DFT results

formula & space group & system & theory & remark & result & experimental value \\
\hline
GeSc2SeTe3(010) & Imm2, #44 & slab thickness = 14.5 Å & r2SCAN+rVV10 & - & EA 4.19 eV & - \\
Nb2Ta3C5 & I4/mmm, #139 & - & MACE-MPA-0 (machine-learned potential) & - & elastic stiffness constant C44 168.5 GPa; Poisson's ratio (Voigt–Reuss–Hill average) 0.267 & - \\
wurtzite MgTe & P63mc & (10-10) surface, 7.9 Å film & LDA & - & ionization potential 6.03 eV & - \\
orthorhombic silver(II) fluoride & - & 2D form, 2 ML & PBE+D3 & - & vacuum work function 6.90 eV & - \\
Ni2Pt2GeSi & P3m1, #156 & - & SevenNet-l3i5 (machine-learned potential) & - & average volume per atom 14.3 Å³/atom & - \\
Hf2SSe2Te & P3m1, #156 & Cl substitutional on S, doped with 25% chlorine & r²SCAN & doubtful & average DOS within approximately ±0.4 eV of the Fermi level 0.233 states/eV per atom & - \\
Bi2Au(111) & Fm-3m, #225 & slab thickness = 12.3 Å & PW91 & - & average DOS within approximately ±0.2 eV of the Fermi level 0.590 states/eV per atom & - \\
ReMgSr2O6 & Fm-3m, #225 & neutral vacancy on the Mg sublattice, calculated in a cell of 40 atoms & PBE & - & average outward relaxation of the first-neighbor shell around the defect 0.074 Å; maximum change in position of a host atom 0.090 Å & - \\
Sn4VS10 & C2/m, #12 & - & r²SCAN & - & maximum atom-resolved spin moment 1.042 μ_B & - \\
HgZn2MgSe4 & Pmm2, #25 & - & MACE-MPA-0 (machine-learned potential) & - & Debye temperature (elastic) 210.4 K & - \\
ZnSiP2 & P3m1 & - & MS2 & - & calculated bandgap energy 0.00 eV & ZnSiP2 (chalcopyrite, I-42d): band gap = 2.1 eV \\
Cd2SeS & Pmn2_1, #31 & - & PBEsol & - & ΔE_f -0.58 eV atom⁻¹ & - \\
TiCo(110) & Pm-3m, #221 & slab thickness = 16.6 Å & RPBE & - & spin polarisation of the electronic states near the Fermi level 25.84 %; maximum atom-resolved spin moment 0.828 μ_B & - \\
Ge5SiN8 & Pm & neutral N vacancy (site 3 of 8), 28-atom cell, from the pure elements & PBEsol & - & formation enthalpy 2.73 eV & - \\
ScTeCl & - & Si substitutional on Sc in a sheet, 25% Si-doped, at an in-plane biaxial strain of +1% & RPBE & doubtful & vacuum work function 4.72 eV & - \\
IrTiSi2 & Pmn2_1, #31 & - & PBEsol & - & average DOS within approximately ±0.2 eV of the Fermi level 0.535 states/eV per atom & - \\
GeCSi10 & P1, #1 & neutral vacancy on the C sublattice, calculated in a cell of 48 atoms & GFN1-xTB (tight binding) & - & calculated gap between the highest occupied and lowest unoccupied levels 0.000 eV & - \\
CuPt-ordered Ga2PAs(11-20) & - & slab thickness = 3.9 Å & PET-OMat-S (machine-learned potential) & - & surface energy 0.49 J/m^2 & - \\
WS2 & Pmn21 & sheet, 2 layers & PBE+D3(BJ) & - & average DOS within approximately ±0.2 eV of the Fermi level 0.259 states/eV per atom & - \\
Al2NiRh & P4/mmm, #123 & - & PBE & - & average DOS within approximately ±0.2 eV of the Fermi level 0.438 states/eV per atom; Fermi-surface average of v_F 4.500 10⁵ m/s & - \\
TiHf2ZrO8 & C222, #21 & - & PBE & - & mixing enthalpy with respect to C222 ZrTi3O8 and C222 ZrHf3O8 10.55 meV/atom & - \\
GeSi5N8 & Pm, #6 & Ga substitutional on Si (site 4 of 5), site fraction 1/10 & PBE+D3 & doubtful: the moment doesn't fit the electron count, so bands are partly filled on this k-mesh & net μ_spin per cell 0.666 μ_B; maximum atom-resolved spin moment 0.073 μ_B & - \\
Ba2NaO6Cl & Fm-3m, #225 & - & PBEsol & doubtful & ⟨ε_∞⟩ 3.997 & - \\
α-quartz silica(0001) & - & slab thickness = 5.4 Å & PBEsol & - & average distance from each atom to its closest neighbor 1.576 Å; slab thickness between the outermost nuclei 4.482 Å; shortest interatomic distance d_min 1.521 Å & - \\
Si3GeO8 & Cmmm & Ga substituting for Si (site 2 of 2), 1 in 6 & PBE & - & substitutional energy 4.23 eV & - \\
CsCl-type cesium iodide & - & neutral vacancy on the Cs sublattice, calculated in a cell of 32 atoms & PBE & - & average outward relaxation of the first-neighbor shell around the defect 0.129 Å; maximum change in position of a host atom 0.253 Å & - \\
Si2SnGe & P-4m2, #115 & - & PBE & - & density 4.130 g/cm³; average distance from each atom to its closest neighbor 2.499 Å; average distance d_avg from Ge to the 4 nearest atoms 2.467 Å; average distance d_avg from Sn to the 4 nearest atoms 2.592 Å & - \\
Ba2ZrSnO6 & P4/mmm & - & PBEsol & - & lattice parameter a 4.175 Å; unit-cell edge length c 8.279 Å; density 6.682 g/cm³; average distance from each atom to its closest neighbor 2.243 Å; average distance d_avg from Zr to the 6 nearest atoms 2.087 Å & - \\
W2SSeTe2 & P3m1, #156 & Br substitutional on S, site fraction 1/4 & LDA & - & calculated maximum bandgap in the neighbourhood of the Fermi energy 0.364 eV; calculated gap between the highest occupied and lowest unoccupied levels 0.000 eV & - \\
MoWTe4 & Pmma, #51 & - & LDA & - & average volume per atom 24.4 Å³/atom & - \\
MoWSe2S2 & P3m1, #156 & Br substitutional on S (site 2 of 4), site fraction 1/12 & r2SCAN+rVV10 & doubtful & net μ_spin per cell 0.372 μ_B; maximum atom-resolved spin moment 0.071 μ_B & - \\
Ga2SeS & - & 2D form & HSE06 & - & calculated maximum bandgap in the neighbourhood of the Fermi energy 2.947 eV; calculated gap between the highest occupied and lowest unoccupied levels 2.947 eV & - \\